DFT results

Q: What does rVV10 give for copper germanide (No. 139)?
A: The average DOS within approximately ±0.2 eV of the Fermi level is 0.274 states/eV per atom and the mean Fermi velocity ⟨v_F⟩ is 8.238 10⁵ m/s.

Task: estimate the LDA result for AgY2ScC (P4/mmm).
Answer: average DOS within approximately ±0.2 eV of the Fermi level 1.094 states/eV per atom

Q: What does r2SCAN give for Ta3Mo (No. 71)?
A: The average DOS within approximately ±0.2 eV of the Fermi level is 0.878 states/eV per atom, the mean Fermi velocity ⟨v_F⟩ is 4.965 10⁵ m/s, the Drude plasma energy ħω_p averaged over directions is 6.601 eV and the directionally averaged resistivity–mean free path product is 6.895 10⁻¹⁶ Ω m².

Q: What does rev-vdW-DF2 give for SnSTe (No. 12) (+1.6% biaxial strain in the (100) plane)?
A: The average DOS within approximately ±0.2 eV of the Fermi level is 0.356 states/eV per atom, the strain energy is 3.561 meV atom⁻¹ and the avg. in-plane stress (+ = tension) is 1.079 GPa.

Q: What does HSE06 give for Zr4Mo (No. 87)?
A: The average DOS within approximately ±0.2 eV of the Fermi level is 0.950 states/eV per atom.

Task: estimate the HSE06 result for AgCuBi (No. 107).
Answer: average DOS within approximately ±0.2 eV of the Fermi level 0.258 states/eV per atom and mean Fermi velocity ⟨v_F⟩ 12.20 10⁵ m/s

Q: What does PBEsol give for Mg6InAl (Amm2) (remark: doubtful)?
A: The average DOS within approximately ±0.2 eV of the Fermi level is 0.471 states/eV per atom.

Q: What does LDA give for Sr2Cr2OSe2F2 (No. 139) (at 12 GPa)?
A: The average DOS within approximately ±0.2 eV of the Fermi level is 0.551 states/eV per atom, the near-E_F spin polarization is 33.79 % and the maximum spin magnetic moment on a single atom is 2.288 μ_B.

Task: estimate the r2SCAN result for AlGa3N2As2 (No. 156).
Answer: average DOS within approximately ±0.2 eV of the Fermi level 0.068 states/eV per atom

Task: estimate the optB88-vdW result for WTiSi2 (No. 11).
Answer: average DOS within approximately ±0.2 eV of the Fermi level 0.540 states/eV per atom

Task: estimate the SOGGA11 result for BaTa2P2 (I4/mmm).
Answer: average DOS within approximately ±0.2 eV of the Fermi level 0.428 states/eV per atom

Q: What does PBEsol give for MgY3C (No. 221) (+2% uniaxial strain along [110])?
A: The average DOS within approximately ±0.2 eV of the Fermi level is 1.361 states/eV per atom, the strain energy is 2.353 meV atom⁻¹ and the longitudinal stress in uniaxial tension (+) or compression (−) is 1.766 GPa.

Task: estimate the PBEsol result for hafnium diantimonide (No. 140).
Answer: average DOS within approximately ±0.2 eV of the Fermi level 0.235 states/eV per atom, polycrystalline shear modulus in the Voigt-Reuss-Hill approximation 55.06 GPa, isotropic Young's modulus in the Voigt–Reuss–Hill (VRH) scheme 139.5 GPa, elastic stiffness coefficient c11 192.5 GPa, elastic stiffness coefficient c12 56.81 GPa and elastic stiffness coefficient c13 65.23 GPa

Task: estimate the HSE06 result for Au5Cu (No. 47).
Answer: average DOS within approximately ±0.2 eV of the Fermi level 0.223 states/eV per atom

Task: estimate the PBEsol result for RuRh3Al4 (Pmmm).
Answer: average DOS within approximately ±0.2 eV of the Fermi level 0.173 states/eV per atom, polycrystalline shear modulus in the Voigt-Reuss-Hill approximation 125.0 GPa, isotropic Young's modulus in the Voigt–Reuss–Hill (VRH) scheme 314.1 GPa, isotropic Poisson ratio (VRH) 0.257, longitudinal acoustic velocity (polycrystalline average) 6.825 km/s and transverse sound velocity v_t of the polycrystalline aggregate 3.903 km/s

Task: estimate the LDA result for TaZrCN (No. 25).
Answer: average DOS within approximately ±0.2 eV of the Fermi level 0.242 states/eV per atom

Q: What does PBEsol give for Ni2AuGa (No. 123) (remark: doubtful: the average over energy may be far from the value at the Fermi level itself, and can even change the other way)?
A: The average DOS within approximately ±0.2 eV of the Fermi level is 0.485 states/eV per atom.

Task: estimate the WC result for NbCoNiSi2 (No. 119).
Answer: average DOS within approximately ±0.2 eV of the Fermi level 0.730 states/eV per atom, near-E_F spin polarization 9.31 % and maximum spin magnetic moment on a single atom 0.190 μ_B

Task: estimate the vdW-DF-cx result for ZrCuPdAu (No. 47).
Answer: average DOS within approximately ±0.2 eV of the Fermi level 1.091 states/eV per atom and mean Fermi velocity ⟨v_F⟩ 2.913 10⁵ m/s

Task: estimate the PBEsol+SOC result for LaCoZnGa2 (No. 119).
Answer: average DOS within approximately ±0.2 eV of the Fermi level 0.972 states/eV per atom, maximum spin magnetic moment on a single atom 1.137 μ_B and maximum absolute site-resolved orbital moment m_orb 0.142 μ_B

Q: What does r2SCAN give for HfNb2 (No. 187)?
A: The average DOS within approximately ±0.2 eV of the Fermi level is 1.078 states/eV per atom, the mean Fermi velocity ⟨v_F⟩ is 3.504 10⁵ m/s, the Drude plasma energy ħω_p averaged over directions is 4.840 eV, the ω_p (basal plane) is 4.881 eV, the ω_p ∥ c is 4.758 eV and the directionally averaged resistivity–mean free path product is 9.448 10⁻¹⁶ Ω m².

Q: What does r2SCAN give for La3YBi4 (No. 65) (+6.75% shear strain between [100] and [001])?
A: The average DOS within approximately ±0.2 eV of the Fermi level is 0.091 states/eV per atom, the strain energy is 27.98 meV atom⁻¹ and the shear stress σ_s is 3.757 GPa.

Q: What does LDA give for Hf3TaBi2P2 (No. 156)?
A: The average DOS within approximately ±0.2 eV of the Fermi level is 0.312 states/eV per atom.

Q: What does r2SCAN give for CaRu2Sb2 (I4/mmm)?
A: The average DOS within approximately ±0.2 eV of the Fermi level is 0.329 states/eV per atom, the Drude plasma energy ħω_p averaged over directions is 3.618 eV, the ω_p (basal plane) is 3.211 eV, the ω_p ∥ c is 4.320 eV, the directionally averaged resistivity–mean free path product is 22.27 10⁻¹⁶ Ω m² and the bulk resistivity × MFP, basal plane is 26.87 10⁻¹⁶ Ω m².

Task: estimate the optB88-vdW result for Cu3Ag (No. 139) (on the lattice of Cu3In).
Answer: average DOS within approximately ±0.2 eV of the Fermi level 0.306 states/eV per atom and mean Fermi velocity ⟨v_F⟩ 10.93 10⁵ m/s

Q: What does r2SCAN+SOC give for Sr2Ca (No. 166)?
A: The average DOS within approximately ±0.2 eV of the Fermi level is 1.348 states/eV per atom and the mean Fermi velocity ⟨v_F⟩ is 3.163 10⁵ m/s.

Task: estimate the PBEsol result for YRu2GeAs (No. 107).
Answer: average DOS within approximately ±0.2 eV of the Fermi level 0.362 states/eV per atom, polycrystalline shear modulus in the Voigt-Reuss-Hill approximation 76.89 GPa, isotropic Young's modulus in the Voigt–Reuss–Hill (VRH) scheme 198.1 GPa, elastic stiffness coefficient c11 261.3 GPa, elastic stiffness coefficient c12 117.3 GPa and elastic stiffness coefficient c13 100.2 GPa

Q: What does HSE06 give for V4Cr (R-3m) (+2.25% shear strain between [11-20] and [0001])?
A: The average DOS within approximately ±0.2 eV of the Fermi level is 0.919 states/eV per atom, the strain energy is 1.088 meV atom⁻¹ and the shear stress σ_s is 1.342 GPa.

Q: What does r2SCAN+D3(BJ)-ATM give for TiSi2-type titanium digermanide?
A: The average DOS within approximately ±0.2 eV of the Fermi level is 0.330 states/eV per atom.

Task: estimate the HSE06 result for Nb4CSb2P (P-3m1) (on the lattice of Zr4CSb2P).
Answer: average DOS within approximately ±0.2 eV of the Fermi level 0.380 states/eV per atom

Task: estimate the rMS-RPBEl result for PdNi2Zn (No. 123).
Answer: average DOS within approximately ±0.2 eV of the Fermi level 0.670 states/eV per atom, near-E_F spin polarization -59.15 % and maximum spin magnetic moment on a single atom 0.651 μ_B

Task: estimate the PBEsol result for YZrB4 (No. 71).
Answer: average DOS within approximately ±0.2 eV of the Fermi level 0.214 states/eV per atom, polycrystalline shear modulus in the Voigt-Reuss-Hill approximation 203.7 GPa, isotropic Young's modulus in the Voigt–Reuss–Hill (VRH) scheme 461.6 GPa, Drude plasma energy ħω_p averaged over directions 5.003 eV, directionally averaged resistivity–mean free path product 13.82 10⁻¹⁶ Ω m² and isotropic Poisson ratio (VRH) 0.133